Computed values

r²SCAN predicts that Cs4Pb4I7Cl5 (No. 6) has a mean distance from I to its nearest neighbour of 3.214 Å and a mean distance from Cl to its nearest neighbour of 2.870 Å. r²SCAN+rVV10 predicts that W2O3IBr3 (Cm) has a mean distance from I to its nearest neighbour of 2.794 Å and a mean distance from Br to its nearest neighbour of 2.537 Å. GGA-PBEsol predicts that K2PtI3Br (No. 38) has a mean distance from I to its nearest neighbour of 2.593 Å.